{"compound": "tetragonal Sr-Sc-Sn compound SrScSn", "space_group": "No. 129", "method": "r²SCAN", "magnetisation [T]": 0.12, "spin polarisation at Fermi level [%]": 100}
{"compound": "rhombohedral Na4BiNp3S8 (sodium bismuth neptunium sulfide)", "space_group": "No. 166", "method": "r²SCAN", "magnetisation [T]": 0.36}
{"compound": "tetragonal Ti-Fe-Ni compound TiFeNi2", "space_group": "No. 123", "method": "r²SCAN", "magnetisation [T]": 0.46, "spin polarisation at Fermi level [%]": -87}
{"compound": "monoclinic RbBePuSe3 (rubidium beryllium plutonium selenide)", "space_group": "No. 11", "method": "r2SCAN+rVV10", "magnetisation [T]": 0.33}
{"compound": "orthorhombic V6AlSb (vanadium aluminum antimonide)", "space_group": "No. 38", "method": "r²SCAN", "magnetisation [T]": 0.088, "spin polarisation at Fermi level [%]": 8}
{"compound": "monoclinic CuZn3W4O16 (copper zinc tungsten oxide)", "space_group": "No. 3", "method": "r2SCAN+U", "magnetisation [T]": 0.044}
{"compound": "Na3GaCr2Se6", "space_group": "C2/m", "method": "r²SCAN", "magnetisation [T]": 0.28}
{"compound": "SrCa2Zn", "space_group": "Cmcm", "method": "r²SCAN", "magnetisation [T]": 0.024, "spin polarisation at Fermi level [%]": -6}
{"compound": "tetragonal Ba-Sr-Mg compound Ba4SrMg", "space_group": "No. 123", "method": "r²SCAN", "magnetisation [T]": 0.011, "spin polarisation at Fermi level [%]": -24}
{"compound": "monoclinic Ag4Mg2F9 (silver magnesium fluoride)", "space_group": "No. 15", "method": "r²SCAN", "magnetisation [T]": 0.056, "spin polarisation at Fermi level [%]": -100}
{"compound": "tetragonal UNiP2 (uranium nickel phosphide)", "space_group": "No. 139", "method": "r²SCAN", "magnetisation [T]": 0.28, "spin polarisation at Fermi level [%]": 59}
{"compound": "jokokuite (MnSO4·5H2O)", "method": "r2SCAN+U+rVV10", "magnetisation [T]": 0.32}
{"compound": "hexagonal Ba3YbRu2O9 (barium ytterbium ruthenium oxide)", "space_group": "No. 194", "method": "r²SCAN", "magnetisation [T]": 0.054, "spin polarisation at Fermi level [%]": -96}
{"compound": "cubic Sr4Fe3InO12 (strontium iron indium oxide)", "space_group": "No. 229", "method": "r2SCAN+U", "magnetisation [T]": 0.54, "spin polarisation at Fermi level [%]": 71}
{"compound": "rhombohedral Mn4SnTe8 (manganese tin telluride)", "space_group": "No. 166", "method": "r2SCAN+rVV10", "magnetisation [T]": 0.43, "spin polarisation at Fermi level [%]": 87}
{"compound": "Rb2CaMnF6", "space_group": "Fm-3m", "method": "r2SCAN+U", "magnetisation [T]": 0.36}
{"compound": "orthorhombic Sc-Ti compound Sc5Ti", "space_group": "No. 65", "method": "r²SCAN", "magnetisation [T]": 0.17, "spin polarisation at Fermi level [%]": 19}
{"compound": "orthorhombic Ra2AgF6 (radium silver fluoride)", "space_group": "No. 64", "method": "r²SCAN", "magnetisation [T]": 0.075}
{"compound": "Al2AmSi2O8", "space_group": "P-3c1", "method": "r²SCAN", "magnetisation [T]": 0.45}
{"compound": "trigonal CuOsF6 (copper osmium fluoride)", "space_group": "No. 163", "method": "r²SCAN", "magnetisation [T]": 0.35}
{"compound": "rhombohedral FrRu2O8 (francium ruthenium oxide)", "space_group": "No. 166", "method": "r²SCAN", "magnetisation [T]": 0.055, "spin polarisation at Fermi level [%]": 100}
{"compound": "Ba2Cu3O4F2", "space_group": "I4/mmm", "method": "r2SCAN+U", "magnetisation [T]": 0.073}
{"compound": "CaCu3Rh4O12", "space_group": "Im-3", "method": "r²SCAN", "magnetisation [T]": 0.058, "spin polarisation at Fermi level [%]": -98}
{"compound": "monoclinic K3SrEu2O6 (potassium strontium europium oxide)", "space_group": "No. 12", "method": "r²SCAN", "magnetisation [T]": 0.62, "spin polarisation at Fermi level [%]": 100}